First-principles data

orthorhombic Sc$_{6}$Ni$_{5}$Ru intermetallic in Cmmm, #65 by r2SCAN => mean Bader basin volume (Sc) 10.7 Å³, mean Bader basin volume (Ni) 20.1 Å³, mean Bader basin volume (Ru) 24.2 Å³
tetragonal MnNi$_{2}$Ir intermetallic in I$\bar{4}$m2, #119 by r2SCAN => mean Bader basin volume (Mn) 9.6 Å³, mean Bader basin volume (Ni) 10.7 Å³, mean Bader basin volume (Ir) 17.3 Å³
tetragonal Hf$_{8}$Pd$_{3}$Zn intermetallic in P4/mmm, #123 by r2SCAN => mean Bader basin volume (Hf) 17.5 Å³, mean Bader basin volume (Pd) 22.3 Å³, mean Bader basin volume (Zn) 20.1 Å³
CaGeP2 in I-42d by r2SCAN => mean Bader basin volume (Ca) 15.1 Å³, mean Bader basin volume (Ge) 16.1 Å³, mean Bader basin volume (P) 30.5 Å³
La3InSe6 in Cmc21 by r2SCAN+rVV10 => mean Bader basin volume (La) 22.3 Å³, mean Bader basin volume (In) 21.5 Å³, mean Bader basin volume (Se) 35.3 Å³
Sc3Pd4Ag in R-3m by r2SCAN => mean Bader basin volume (Sc) 10.5 Å³, mean Bader basin volume (Pd) 22.0 Å³, mean Bader basin volume (Ag) 18.4 Å³
tetragonal Ca$_{5}$Pd$_{4}$Zn intermetallic in P4/mmm, #123 by r2SCAN => mean Bader basin volume (Ca) 13.9 Å³, mean Bader basin volume (Pd) 30.1 Å³, mean Bader basin volume (Zn) 30.4 Å³
tetragonal P1 Si1 Ta4 in P4/mcc, #124 by r2SCAN => mean Bader basin volume (Ta) 15.6 Å³, mean Bader basin volume (Si) 16.1 Å³, mean Bader basin volume (P) 15.8 Å³
orthorhombic potassium uranium titanium telluride (KUTiTe$_{5}$) in Pmma, #51 by r2SCAN+rVV10 => mean Bader basin volume (K) 23.8 Å³, mean Bader basin volume (U) 21.8 Å³, mean Bader basin volume (Ti) 10.9 Å³, mean Bader basin volume (Te) 40.2 Å³
orthorhombic vanadium iridium boride (V$_{2}$IrB$_{2}$) in Pnnm, #58 by r2SCAN => mean Bader basin volume (V) 8.6 Å³, mean Bader basin volume (Ir) 17.1 Å³, mean Bader basin volume (B) 8.1 Å³
rhombohedral Sc$_{2}$NiZn$_{3}$ intermetallic in R$\bar{3}$m, #166 by r2SCAN => mean Bader basin volume (Sc) 11.9 Å³, mean Bader basin volume (Ni) 18.0 Å³, mean Bader basin volume (Zn) 17.3 Å³
kesterite Ag$_{2}$ZnSnTe$_{4}$ by r2SCAN+rVV10 => mean Bader basin volume (Ag) 25.2 Å³, mean Bader basin volume (Zn) 17.1 Å³, mean Bader basin volume (Sn) 26.3 Å³, mean Bader basin volume (Te) 39.7 Å³